SOGGA gives V2RhC (#160) (remark: doubtful: it includes the strain energy of another functional's geometry) a formation energy of -0.51 eV per atom.
PET-OMAD-S (machine-learned potential) gives TiPt2Cu (#139) a formation energy of -0.77 eV per atom.
RPA@r2SCAN gives Ba2MgSeO6 (#225) (remark: doubtful: it includes the strain energy of another functional's geometry) a formation energy of -2.31 eV per atom.
DFT-HSE06 predicts that BiGa2Al3As6 (#156) has a formation energy of -0.38 eV per atom.
DFT-r2SCAN predicts that CdIn2SnAs4 (I-42m) has a formation energy of -0.30 eV per atom.
r2SCAN+SOC gives stannite copper zinc germanium sulfide (#121) a formation energy of -0.58 eV per atom.
DFT-PBEsol predicts that ScTaIr2 (#65) has a formation energy of -0.71 eV per atom.
r2SCAN+SOC predicts that HfNbSn (#107) has a formation energy of -0.25 eV per atom.
DFT-HSE06 predicts that MgPdO3 (#148) has a formation energy of -1.36 eV per atom.
DFT (LDA) predicts that langasite-type Ca3Al3Si2TaO14 (remark: doubtful: it includes the strain energy of another functional's geometry) has a formation energy of -3.42 eV per atom.
DFT-PBEsol gives La5YAu4Zn2 (#107) a formation energy of -0.60 eV per atom.
rSCAN gives sodium yttrium sulfide (#160) (remark: doubtful: it includes the strain energy of another functional's geometry) a formation energy of -2.11 eV per atom.
PET-OMAD-S (machine-learned potential) predicts that Mo3AlCN (P-3m1) (remark: doubtful: it relaxed to a cell whose proportions differ from the given one's by over 8%) has a formation energy of -0.21 eV per atom.
DFT-PBEsol predicts that H2MgO2 (#8) has a formation energy of -1.79 eV per atom. As measured, H2MgO2 (trigonal, P-3m1) has a formation enthalpy of -1.917 eV/atom (298 K).
DFT (LDA) gives HgZn2Te3 (#44) a formation energy of -0.33 eV per atom.
r2SCAN+rVV10 gives Na5LiCl3Br3 (#1) a formation energy of -1.92 eV per atom.
HSE06+D3(BJ) gives Sc4O4I3Br (Cm) a formation energy of -3.01 eV per atom.
DFT-PBEsol predicts that Pd5AgSi (P4/mmm) has a formation energy of -0.35 eV per atom.
RPA@r2SCAN predicts that NaScCdH6 (#174) has a formation energy of -0.17 eV per atom.
PET-OMat-S (machine-learned potential) predicts that Cd5ZnS5Te (#8) has a formation energy of -0.50 eV per atom.
vdW-DF2 predicts that MgGePAs (I212121) has a formation energy of -0.38 eV per atom.
DFT-r2SCAN gives Fe9Ge (#12) a formation energy of -0.05 eV per atom.
DFT-HSE06 predicts that RbNaHgF6 (#149) has a formation energy of -1.65 eV per atom.
DFT-PBEsol gives Ca4PbO5 (I4/m) a formation energy of -2.62 eV per atom.